First-principles data

compound  symmetry  system  theory  WF [eV]  experiment
InP  P4/nmm  sheet, 2 layers  DFT (LDA)  5.96  InP (zincblende, F-43m): work function 4.65 eV